Simulation summary

crystal	space group	functional	result
Ca₂Ni₂In	C2/c	DFT (r2SCAN)	ε2 at 3 eV excluding the intraband (Drude) term 8.9; ε2 at 5 eV excluding the intraband (Drude) term 3.1
AgSn2As3	Cc	hybrid DFT (HSE06)	theoretical band gap with SOC 0.00 eV
Ho₂(CO₃)(OH)₄	P2₁/c	r²SCAN+rVV10	occupation n_5d per Ho atom 1.2; VBM-referenced center of mass of the occupied Ho 5d partial DOS -2.87 eV; occupation n_1s per H atom 0.3; VBM-referenced center of mass of the occupied H 1s partial DOS -5.08 eV; occupation n_2p per C atom 1.4; VBM-referenced center of mass of the occupied C 2p partial DOS -5.67 eV
CrFe₂Ir₉	P4/mmm	DFT (r2SCAN)	average Bader volume per Cr atom 8.6 Å3; average Bader volume per Fe atom 9.1 Å3; average Bader volume per Ir atom 15.4 Å3
Sc₆Ga₅Al	Immm	DFT (r2SCAN)	volume per atom 19 Å3/atom
OsOF₄	P2₁/c	r²SCAN+rVV10	volume per atom 13 Å3/atom
C₃H₆Br₂Cu₂N₆	P2₁/m	r²SCAN + SOC	spin splitting of the valence band 0.00 meV; VB spin-splitting coefficient α 0.00 eV Å; CB spin splitting 0.00 meV; spin-splitting parameter α of the conduction band 0.00 eV Å
Sc₃Rh₂In₃	P6̄2m	DFT (r2SCAN)	real part of the dielectric constant at a wavelength of 633 nm -4.0; imaginary part of the dielectric constant at a wavelength of 633 nm 14